Computed values

Within DFT-r2SCAN, BrIMg (P3m1, no. 156) is found to have a theoretical bandgap of 3.96 eV.
a (11-20)-oriented BaHSiTl surface (P3m1, no. 156) (6.8 Å film) was studied in DFT-PBEsol, where its surface formation energy equals 0.74 J/m^2.
a (010)-oriented HgMg2Se4Zn surface (Cm, no. 8) (4.2 Å film) was studied in DFT-PBEsol, where its average nearest-neighbour interatomic distance equals 2.448 Å, its vertical distance between the film's topmost and bottommost nuclei equals 2.908 Å and its minimum interatomic distance equals 2.361 Å.
a (100)-oriented MgZn surface (Pmmn, no. 59) (9.3 Å film) was studied in WC (remark: doubtful), where its N(E) within ~0.2 eV of EF equals 0.323 states/eV per atom.
When AlP (zincblende, F-43m) is measured, the smallest direct gap is 3.62 eV (300 K, excitonic gap, photoluminescence). Within PBE+D3, 2H-AlP is found to have a theoretical minimum vertical band gap of 2.425 eV.
Within DFT (LDA), F replacing O (F_O) (site 1 of 4) in O8Ru2TiW (Cmm2, no. 35) (6.25% F) (remark: doubtful: the average over energy may be far from the value at the Fermi level itself, and can even change the other way) is found to have a N(E) within ~0.4 eV of EF of 0.368 states/eV per atom.
1T-CNb2S2 (P-3m1, no. 164) was studied in DFT-r2SCAN (remark: doubtful: it includes the strain energy of another functional's geometry), where its ΔEf equals -1.06 eV atom⁻¹.
Within PBE+D3(BJ), S5Se3Sn4 (P3m1, no. 156) is found to have a unit cell dimension a of 7.463 Å, a lattice parameter c of 5.890 Å, a ρ of 5.097 g/cm^3, an average nearest-neighbour interatomic distance of 2.623 Å and a mean layer spacing of 5.890 Å.